Task: estimate the r2SCAN with HSE06 band edges result for interstitial Cr in α-Al2O3 (R-3c) (with the pure elements as reservoirs) (remark: a lower state may be missing; not checked against measurements).
Answer: formation energy with the Fermi level at midgap 5.05 eV and equilibrium charge state for a mid-gap Fermi level 2 e

Q: What does rev-vdW-DF2 with HSE06 band edges give for Cl_i in sinoite (disilicon dinitride oxide) (with the pure elements as reservoirs) (remark: a lower state may be missing; not checked against measurements)?
A: The formation energy with the Fermi level at midgap is 1.11 eV and the equilibrium charge state for a mid-gap Fermi level is -1 e.

Q: What does r2SCAN with HSE06 band edges give for Cu_Zn in zinc oxide (with the pure elements as reservoirs) (remark: not checked against measurements)?
A: The formation energy with the Fermi level at midgap is 2.58 eV and the equilibrium charge state for a mid-gap Fermi level is 0.00 e.

Q: What does rev-vdW-DF2 with HSE06 band edges give for Li_i in zinc selenide (with the pure elements as reservoirs) (remark: a lower state may be missing; not checked against measurements)?
A: The formation energy with the Fermi level at midgap is -0.90 eV and the equilibrium charge state for a mid-gap Fermi level is 1 e.

Q: What does rev-vdW-DF2 with HSE06 band edges give for F_i in gallium antimonide (with the pure elements as reservoirs) (remark: an unsure finite-size correction; a lower state may be missing; not checked against measurements)?
A: The formation energy with the Fermi level at midgap is -2.48 eV and the equilibrium charge state for a mid-gap Fermi level is -1 e.

Task: estimate the r2SCAN with HSE06 band edges result for W_Cd in hawleyite (cadmium sulfide) (with the pure elements as reservoirs) (remark: not checked against measurements).
Answer: formation energy with the Fermi level at midgap 2.12 eV and equilibrium charge state for a mid-gap Fermi level 2 e

Q: What does rev-vdW-DF2 with HSE06 band edges give for B_N in beta-silicon nitride (P63/m, hexagonal) (on the 2c site with 3 Si neighbours at a mean 1.73 Å, with the pure elements as reservoirs) (remark: not checked against measurements)?
A: The formation energy with the Fermi level at midgap is 4.41 eV and the equilibrium charge state for a mid-gap Fermi level is 0.00 e.

Task: estimate the HSE06 hybrid DFT result for interstitial C in HfZrO4 (Cmmm) (with the pure elements as reservoirs) (remark: a lower state may be missing; not checked against measurements).
Answer: formation energy with the Fermi level at midgap 3.23 eV, equilibrium charge state for a mid-gap Fermi level 4 e, defect formation energy at the valence band maximum (q = +4) -7.41 eV and defect formation energy at the valence band maximum (q = -2) 12.77 eV

Task: estimate the rev-vdW-DF2 with HSE06 band edges result for H_i in aluminum arsenide (with the pure elements as reservoirs) (remark: not checked against measurements).
Answer: formation energy with the Fermi level at midgap 1.25 eV and equilibrium charge state for a mid-gap Fermi level -1 e

Q: What does HSE06 hybrid DFT give for As_Si in 4H-silicon carbide (P63mc, hexagonal) (on the 2a site with 4 C neighbours at a mean 1.88 Å, with the pure elements as reservoirs) (remark: not checked against measurements)?
A: The formation energy with the Fermi level at midgap is 2.26 eV, the equilibrium charge state for a mid-gap Fermi level is 1 e and the defect formation energy at the valence band maximum (q = +1) is 0.69 eV.

Q: What does rev-vdW-DF2 with HSE06 band edges give for Pb_La in A-type lanthanum oxide (with the pure elements as reservoirs) (remark: not checked against measurements)?
A: The formation energy with the Fermi level at midgap is 5.68 eV and the equilibrium charge state for a mid-gap Fermi level is -1 e.

Task: estimate the HSE06 hybrid DFT result for La on Ta's site in Ta3N5 (Cmcm) (on the 8f site with 6 N neighbours at a mean 2.09 Å, with the pure elements as reservoirs) (remark: a hybrid suits this metal reservoir poorly; not checked against measurements).
Answer: formation energy with the Fermi level at midgap 2.71 eV, equilibrium charge state for a mid-gap Fermi level 0.00 e, defect formation energy at the valence band maximum (q = +4) -0.10 eV, defect formation energy at the valence band maximum (q = 0) 2.71 eV and defect formation energy at the valence band maximum (q = -2) 5.55 eV

Q: What does rev-vdW-DF2 with HSE06 band edges give for F_i in ordered Ge0.25Si0.75 (P-4m2, tetragonal) (an ordered alloy, with the pure elements as reservoirs) (remark: a lower state may be missing; not checked against measurements)?
A: The formation energy with the Fermi level at midgap is -1.90 eV and the equilibrium charge state for a mid-gap Fermi level is -1 e.

Task: estimate the r2SCAN with HSE06 band edges result for Mo_i in c-boron nitride (with the pure elements as reservoirs) (remark: a lower state may be missing; not converged with the cell's size; not checked against measurements).
Answer: formation energy with the Fermi level at midgap 18.06 eV and equilibrium charge state for a mid-gap Fermi level 0.00 e

Task: estimate the r2SCAN with HSE06 band edges result for Ga on Al's site in ScAl7N8 (Cm) (an ordered alloy, on the 2a site with 4 N neighbours at a mean 1.91 Å, with the pure elements as reservoirs) (remark: not checked against measurements).
Answer: formation energy with the Fermi level at midgap 1.95 eV and equilibrium charge state for a mid-gap Fermi level 0.00 e

Q: What does HSE06 hybrid DFT give for P_Se in cristobalite-like germanium diselenide (I-42d, tetragonal) (with the pure elements as reservoirs) (remark: not checked against measurements)?
A: The formation energy with the Fermi level at midgap is 1.51 eV, the equilibrium charge state for a mid-gap Fermi level is -1 e, the defect formation energy at the valence band maximum (q = +1) is 1.00 eV, the defect formation energy at the valence band maximum (q = 0) is 1.58 eV and the defect formation energy at the valence band maximum (q = -1) is 2.75 eV.